Crystal, Space group, Case, Theory, Remark, Result
cubic barium dichloride, -, "(110) surface plane, 10.3 Å film", DFT-r2SCAN, -, IP 6.56 eV
GaAlInP₃, "P3m1, no. 156", "(11-20) surface plane, 9.9 Å film", DFT-PBE, doubtful: it includes the strain energy of another functional's geometry, surface energy per unit area 0.69 J m-2